Simulation summary

MgSc6HfN8 [C2/m], neutral vacant N site (Va_N) (next to 1 Mg and 5 Sc), calculated in a cell of 48 atoms by r2SCAN -> mean outward shift of the defect site's first shell of neighbours 0.087 Å, largest shift of a host atom 0.099 Å
zinc-blende magnesium selenide [F-43m], substitutional Cr on the Mg site (Cr_Mg), 1 of 27 replaced by DD-r²SCANH -> net spin moment of the cell 4 μB, largest spin moment on one atom 3.735 μB
chalcopyrite-ordered In0.5Ga0.5As, (1 1 0) face, film thickness 8.3 Å by HSEsol -> ionization potential 5.37 eV
Nb2Se3 [P3m1], 2D form, 2 monolayers by rVV10 -> density of states within about 0.2 eV of the Fermi level 0.510 states/eV per atom
ordered Mg0.25Cd0.75Te [Pmm2], substitutional I on the Te site (I_Te) (next to 4 Cd), 25% I doping by HSE06 -> calculated widest gap near the Fermi level 1.522 eV, calculated gap between filled and empty levels 0.000 eV
Ir3Rh3Pt [R-3] by r²SCAN+SOC (remark: doubtful: it includes the strain energy of another functional's geometry) -> formation energy -0.01 eV per atom
La2AsSe [P4/mmm], (1 1 0) face, film thickness 12.1 Å by HISS -> calculated band gap 0.00 eV
CeNbO4 [I41/a] by PBEsol (remark: doubtful) -> density of states within about 0.4 eV of the Fermi level 1.304 states/eV per atom